Calculated properties

With r²SCAN+rVV10, we obtain for O11 Pb9 Ti1 (P4) (spin polarisation off) an enthalpy of formation of -1.6 eV/atom. With r2SCAN, we obtain for Ge1 La2 Pd1 (P2$_1$/m) a density ρ of 7.03 g/cm3, an energy above the convex hull of competing phases of 46 meV/atom, a cohesive energy of 4.85 eV/atom and a density of states at the Fermi energy of 0.37 per eV per atom. Calculations on a (2 1 0)-oriented surface of Ac1 Zn1 (Pm$\bar{3}$m) with r2SCAN yield a γ$_{surf}$ of 0.9 J/m^2. With HSE06, we obtain for Cu1 Ga1 S4 Zn2 (Cm) a calculated VBM–CBM gap of 1.7 eV. Calculations on Bi7 Rh1 S48 Sb24 (Cm) with r²SCAN+rVV10 yield a magnetic moment per atom of 0.0 μ_B/atom. Calculations on the (103) surface of Pd7SnSb2 (I4/mmm) with r2SCAN yield a γ$_{surf}$ of 1.1 J/m^2. With PBEsol, we obtain for Al1 Au1 S4 Zn2 (I$\bar{4}$2m) a bulk modulus of 82 GPa. Calculations on I8 Pb1 Tl6 (R$\bar{3}$) with r²SCAN+rVV10 yield a magnetic moment per atom of 0.0 μ_B/atom. Calculations on a (1 1 0)-oriented surface of Cu1 La1 Pd2 (Pnma) with r2SCAN yield a work function φ of 3.6 eV. With PBEsol, we obtain for a (0 1 1)-oriented surface of Au3 Yb1 (Pmmn) a work function φ of 4.8 eV. Calculations on O12 Os2 Y5 (C2/m) with r2SCAN yield an enthalpy of formation of -3.0 eV/atom. Calculations on Be1 Ge16 P32 Zn15 (I$\bar{4}$) with r2SCAN yield a magnetic moment per atom of 0.0 μ_B/atom. Calculations on Ni6 Pr12 Sb1 (Im$\bar{3}$) with r²SCAN+rVV10 yield a density ρ of 7.03 g/cm3, an energy above the convex hull of competing phases of 14 meV/atom and a density of states at the Fermi energy of 1.03 per eV per atom. With the study of doping limits (r²SCAN+rVV10, against HSE06's band edges), we obtain for Al1 Si1 Te1 (R$\bar{3}$m) an n-type doping limit below the CBM of 0.385 eV and a Fermi-level limit for hole doping, measured upward from the top of the valence band of -0.63 eV. With B3LYP, we obtain for Ba8 Bi8 In8 O48 Sr7 Zn1 (P1) a magnetic moment per atom of 0.0 μ_B/atom. Calculations on CaPd2In (P63/mmc) with r2SCAN yield an enthalpy of formation of -0.7 eV/atom. With the study of a defect in DD-RSH-CAM (with r²SCAN+rVV10's lattice and size correction), we obtain for interstitial Se in MgAl2Se4 (R-3m) a DD-RSH-CAM acceptor transition level of the defect relative to the valence band maximum of 2.05 eV and a distance of the deepest charge transition level from the closer band edge, calculated with DD-RSH-CAM of 0.69 eV. With r2SCAN, we obtain for Ca1 Pd2 Si1 (Pnma) a density ρ of 6.61 g/cm3, an energy above the convex hull of competing phases of -27 meV/atom, a cohesive energy of 4.58 eV/atom and a density of states at the Fermi energy of 0.36 per eV per atom. With r²SCAN+rVV10, we obtain for H2 O5 V2 (C2/m) a magnetic moment per atom of 0.2 μ_B/atom. With r2SCAN, we obtain for Bi1 Li1 Mg1 O4 (Imma) a bulk modulus of 105 GPa. With r2SCAN, we obtain for CaPd2In7 (I4/mmm) a calculated VBM–CBM gap of 0.0 eV. Calculations on Ag1 N2 O6 (C2/c) with r²SCAN+rVV10 yield a mean atomic volume of 14 Å³ per atom. Calculations on Ir3 Se8 (R$\bar{3}$) with r2SCAN yield an enthalpy of formation of -0.4 eV/atom. With r2SCAN, we obtain for the (110) surface of Cu7Al (Fm-3m) a γ$_{surf}$ of 1.8 J/m^2. Calculations on Ag7 Ba8 F8 Li1 Te8 (I$\bar{4}$m2) with r²SCAN+rVV10 yield an enthalpy of formation of -2.3 eV/atom. Calculations on Ca2 Ga3 (Immm) with r2SCAN yield a density ρ of 4.18 g/cm3, an energy above the convex hull of competing phases of 95 meV/atom, a cohesive energy of 3.02 eV/atom and a density of states at the Fermi energy of 0.49 per eV per atom. Calculations on Bi8 Nb1 O28 Ta3 Y4 (P2/m) with r²SCANh yield a calculated VBM–CBM gap of 3.0 eV. Calculations on Ca7 Cu1 F48 Nb8 (P$\bar{1}$) with r2SCAN yield a mean atomic volume of 18 Å³ per atom. Calculations on a (2 2 $\bar{1}$)-oriented surface of Al1 Fe2 (C2/m) with r2SCAN yield a γ$_{surf}$ of 2.1 J/m^2. With r²SCAN+rVV10, we obtain for As2 Ca2 O1 Sr2 (I4/mmm) a mean atomic volume of 24 Å³ per atom. Calculations on Ag1 O8 Ta3 (P2$_1$/c) with HSE06 yield a calculated lowest direct bandgap of 3.88 eV and a calculated E$_g$ (with SOC) of 3.71 eV. Calculations on a (1 5 0)-oriented surface of B1 Fe1 Si1 (Cmcm) with r2SCAN yield a work function φ of 4.7 eV.